Calculated properties

Within r2SCAN, intermetallic Rh4AuZnGa2 (space group No. 123) is found to have a mean Bader atomic volume of rhodium of 15.8 Å3, a mean Bader atomic volume of gold of 16.5 Å3, a mean Bader atomic volume of zinc of 10.3 Å3 and a mean Bader atomic volume of gallium of 11.3 Å3.
Sr2Pt3Zn4In (space group P-4m2) was studied in r2SCAN, where its spectral width of the indefinite-permittivity range equals 0.00 eV and its average interband ε₂ between 800 and 2500 nm equals 41.
RhGeSe4 (space group C2/m) was studied in r2SCAN+rVV10, where its N(EF) equals 0.44 per eV per atom.
La4SiSI2 (space group P2/m) was studied in r2SCAN+rVV10, where its bandgap calculated with spin–orbit coupling (SOC) equals 0.00 eV.
NH4MnBr3 (space group No. 173) was studied in r2SCAN+U+rVV10 shifted to the HSE06 gap, where its absorption threshold for vertical transitions at α = 1 μm⁻¹ equals 4.84 eV, its calculated absorption onset relative to the band gap equals 0.14 eV, its absorption threshold for vertical transitions at α = 10 μm⁻¹ equals 5.02 eV, its α_dir(589 nm) equals 0.00 per μm and its limiting efficiency of a 0.5-micrometre-thick solar cell based on the direct absorption spectrum equals 0.0 %.
CsK2InCl6 (cesium potassium indium chloride) (space group No. 146) was studied in r2SCAN+rVV10, where its effective mass of holes in the a–b plane equals 18 m0 and its hole eff. mass (c direction) equals 15 m0.
Within r2SCAN, BaMg6Zn2 (space group P4/mmm) is found to have an absorptive part of the interband relative permittivity at 0.5 eV of 86, an absorptive part of the interband relative permittivity at 0.75 eV of 54, an absorptive part of the interband relative permittivity at 1 eV of 38, an absorptive part of the interband relative permittivity at 1.25 eV of 40, an absorptive part of the interband relative permittivity at 1.5 eV of 23 and an absorptive part of the interband relative permittivity at 2 eV of 17.
Na3TlO2 (sodium thallium oxide) (space group No. 62) was studied in r2SCAN shifted to the HSE06 gap, where its refractive index extrapolated to infinite wavelength equals 2.11, its optical permittivity ε_opt equals 4.46, its RI at 589 nm equals 2.30, its optical birefringence (λ → ∞) equals 0.027, its birefringence Δn at 589 nm equals 0.044 and its Abbe no. equals 6.8.
intermetallic YScIrAg (space group No. 216) was studied in r2SCAN, where its mean Bader atomic volume of yttrium equals 14.3 Å3, its mean Bader atomic volume of scandium equals 11.4 Å3, its mean Bader atomic volume of iridium equals 30.5 Å3 and its mean Bader atomic volume of silver equals 23.0 Å3.
Within r2SCAN, Tl4InF5 (thallium indium fluoride) (space group No. 79) is found to have an energy above the hull (EAH) of 83 meV/atom, an E_coh of 3.35 eV atom⁻¹, a theoretical density of 8.31 g/cc and a formation enthalpy with spin-orbit coupling of -1.772 eV atom⁻¹.
The 121Sb Mössbauer spectrum of K3Sb(NO3)3F3 (space group Cmc21) was studied in r2SCAN, where its chemical isomer shift of antimony with respect to InSb equals -5.52 mm/s, its electric quadrupole interaction parameter eQV_zz for antimony equals 16.14 mm/s, its EFG Vzz (Sb) equals -36.8 ×10²¹ V/m² and its asymmetry parameter η of the Sb EFG tensor equals 0.03.
ThMn12-type Fe12Zr was studied in r2SCAN, where its distance between nearest iron atoms equals 2.38 Å and its minimum zirconium–iron bond distance d_min equals 2.98 Å.
intermetallic Sc2MgTi (space group No. 123) was studied in r2SCAN, where its minimum scandium–titanium bond distance d_min equals 3.02 Å and its minimum scandium–magnesium bond distance d_min equals 3.23 Å.
Within r2SCAN, LaCuPuS4 (space group P-1) is found to have a minimum copper–sulfur bond distance d_min of 2.22 Å, a distance between nearest sulfur atoms of 2.27 Å, a minimum plutonium–sulfur bond distance d_min of 2.77 Å and a minimum lanthanum–sulfur bond distance d_min of 2.83 Å.
CsNaMg2As2 (space group P4mm) was studied in r2SCAN+rVV10, where its EFG Vzz (Cs) equals -4.83 ×10²¹ V/m², its asymmetry parameter η of the Cs EFG tensor equals 0.00, its Cs quadrupolar coupling constant CQ (absolute value) equals 0.401 MHz, its highest NQR transition frequency for Cs equals 0.086 MHz, its EFG Vzz (Na) equals 1.32 ×10²¹ V/m² and its asymmetry parameter η of the Na EFG tensor equals 0.00.
Within r2SCAN, intermetallic PdAu2Sn4 (space group No. 12) is found to have an absorptive part of the interband relative permittivity at 3 eV of 11 and an absorptive part of the interband relative permittivity at 5 eV of 4.1.
ErIrGe (erbium iridium germanide) (space group No. 62) was studied in r2SCAN, where its elastic tensor component C44 equals 91.3 GPa, its elastic tensor component C55 equals 77.3 GPa and its elastic tensor component C66 equals 77.6 GPa.
C6H5NS4 (space group No. 14) was studied in r2SCAN+rVV10, where its formation energy equals 0.1 eV atom⁻¹.
Ca3GaN3 (calcium gallium nitride) (space group No. 64) was studied in r2SCAN, where its m*_DOS (electrons) equals 1.4 m0, its Nc at 300 K equals 4.2e+19 cm^-3, its energy difference between the first and second conduction bands equals 0.29 eV, its mh* equals 2.2 m0, its density of states effective mass of holes equals 2.9 m0 and its hole effective density of states (Nv) at 300 K equals 1.3e+20 cm^-3.
Within r2SCAN, Cu6YO8Br (space group No. 225) is found to have a reflectance at 450 nm of 27 %, a reflectance at 550 nm of 26 %, a reflectance at 633 nm of 28 % and a reflectance at 650 nm of 30 %.
BaAsSe3 (space group P21/c) was studied in r2SCAN+rVV10, where its dE_g/dP equals -12.4 meV/GPa, its calculated band gap volume deformation potential equals 0.34 eV and its bulk modulus under hydrostatic loading equals 27.3 GPa.
VSO4F (space group No. 2) was studied in r2SCAN+U, where its minimum sulfur–oxygen bond distance d_min equals 1.46 Å and its minimum vanadium–fluorine bond distance d_min equals 1.93 Å.
Mo2Cs3O6F3 (space group No. 194) was studied in r2SCAN, where its occupation n_5p per Cs atom equals 6.0, its barycentre of the filled part of the Cs 5p band referenced to the valence band edge Ev equals -5.48 eV, its occupation n_4d per Mo atom equals 3.4, its barycentre of the filled part of the Mo 4d band referenced to the valence band edge Ev equals -3.16 eV, its occupation n_2p per O atom equals 4.7 and its barycentre of the filled part of the O 2p band referenced to the valence band edge Ev equals -1.30 eV.
SrZnF4 (space group P21/c) was studied in r2SCAN, where its formation energy equals -3.4 eV atom⁻¹.